First-principles data

Hf at the Si position neighboring Mg at the Si position (Hf_Si–Mg_Si) in alpha-quartz SiO₂ (charge -1, spin 1/2, about C1 symmetry, nucleus: Mg with 4 O at 1.83 to 2.03 Å, part of the defect, 2.03 Å from the atom with the most spin) was studied in r²SCAN on HSE06 geometries (remark: HSE06, which gave the structure, may spread the hole too far; the isotropic part lacks core polarization), where its isotropic ²⁵Mg hyperfine coupling a equals 3.40 MHz and its axial ²⁵Mg hyperfine coupling b (A∥ = a + 2b) equals -0.22 MHz.
Within HSE06, a substitutional Ge atom neighboring a substitutional Mg atom (Ge_C–Mg_C) in C (Fd3̄m) (charge -1, spin 1/2, about Cs symmetry, nucleus: Mg with 9 C at 1.81 to 2.22 Å and 1 Ge at 2.25 Å, part of the defect, 1.81 Å from the atom with the most spin) (remark: the isotropic part lacks core polarization) is found to have an isotropic ²⁵Mg hyperfine coupling a of 5.18 MHz and an axial ²⁵Mg hyperfine coupling b (A∥ = a + 2b) of -1.86 MHz.
Within PBEsol on HSE06 geometries, N on O's site next to Ti on Mg's site in MgO (Fm-3m) (charge 0, spin 1/2, about C4v symmetry, nucleus: Mg with 5 O at 2.09 to 2.14 Å and 1 N at 2.12 Å, 2.91 Å from the atom with the most spin, mean of 4 alike) (remark: the isotropic part lacks core polarization) is found to have an isotropic ²⁵Mg hyperfine coupling a of 0.52 MHz and an axial ²⁵Mg hyperfine coupling b (A∥ = a + 2b) of -0.17 MHz.
Mg at the Hf position neighboring an O vacancy defect (Mg_Hf–Vac_O) in HfZrO₄ (Pc) (polar orthorhombic phase, Hf and Zr in alternate (001) planes, charge -1, spin 1/2, on the O site with 2 Hf and 1 Zr at a mean 2.11 Å, about C1 symmetry, nucleus: Mg with 5 O at 2.09 to 2.19 Å, part of the defect, 3.97 Å from the atom with the most spin) was studied in DD-PBE0 on HSE06 geometries (remark: the isotropic part lacks core polarization), where its isotropic ²⁵Mg hyperfine coupling a equals -11.1 MHz and its axial ²⁵Mg hyperfine coupling b (A∥ = a + 2b) equals -0.79 MHz.
Within DD-PBE0 on HSE06 geometries, Mg at the Al position neighboring Mg at the Al position (Mg_Al–Mg_Al) in alpha-Al₂O₃ (R3̄c) (charge 0, spin 1, about Ci symmetry, nucleus: Mg with 6 O at 1.90 to 2.25 Å, part of the defect, 2.01 Å from the atom with the most spin, mean of 2 alike) (remark: the isotropic part lacks core polarization) is found to have an isotropic ²⁵Mg hyperfine coupling a of 2.33 MHz and an axial ²⁵Mg hyperfine coupling b (A∥ = a + 2b) of 0.24 MHz.
B at the Si position neighboring Mg at the Si position (B_Si–Mg_Si) in 4H-SiC (4H polytype, charge 0, spin 3/2, on the quasi-cubic site of Si and the quasi-cubic site of Si, about C1 symmetry, nucleus: Mg with 4 C at 2.12 to 2.16 Å, part of the defect, 2.12 Å from the atom with the most spin) was studied in HSE06 (remark: the ground state is unsure; the isotropic part lacks core polarization), where its isotropic ²⁵Mg hyperfine coupling a equals 8.00 MHz and its axial ²⁵Mg hyperfine coupling b (A∥ = a + 2b) equals -0.32 MHz.
Within r²SCAN on HSE06 geometries, Mg at the Al position neighboring Mg at the Al position (Mg_Al–Mg_Al) in AlN (charge -1, spin 1/2, about Cs symmetry, nucleus: Mg with 4 N at 1.99 to 2.14 Å, part of the defect, 2.14 Å from the atom with the most spin) (remark: the isotropic part lacks core polarization) is found to have an isotropic ²⁵Mg hyperfine coupling a of 4.92 MHz and an axial ²⁵Mg hyperfine coupling b (A∥ = a + 2b) of -1.64 MHz.
Within HSE06, Cd at the Ga position neighboring Mg at the Ga position (Cd_Ga–Mg_Ga) in GaN (charge -1, spin 1/2, about Cs symmetry, nucleus: Mg with 4 N at 2.02 to 2.05 Å, part of the defect, 2.05 Å from the atom with the most spin) (remark: the isotropic part lacks core polarization) is found to have an isotropic ²⁵Mg hyperfine coupling a of 3.78 MHz and an axial ²⁵Mg hyperfine coupling b (A∥ = a + 2b) of -0.58 MHz.
Mg at the Hf position neighboring Ti at the Hf position (Mg_Hf–Ti_Hf) in monoclinic HfO₂ (P2₁/c) (charge -1, spin 1/2, about C1 symmetry, nucleus: Mg with 6 O at 2.09 to 2.28 Å, part of the defect, 2.16 Å from the atom with the most spin) was studied in HSE06 (remark: this charge is never the stable one; the isotropic part lacks core polarization), where its isotropic ²⁵Mg hyperfine coupling a equals 2.20 MHz and its axial ²⁵Mg hyperfine coupling b (A∥ = a + 2b) equals -0.26 MHz.